Simulation summary

Q: What does r2SCAN+rVV10 give for the band of the Si-H stretch of SiH bonded to three Si (3 modes per cell) at the reacting site before the step SiH2Cl* → SiH* + HCl(g) (at two bonded surface atoms (Si-SiH2Cl and Si-H)) on otherwise H-covered Si(110) (1.3 nm² cell)?
A: The harmonic wavenumber of the band's lowest mode is 2133 cm-1 and the harmonic wavenumber of the band's highest mode is 2170 cm-1.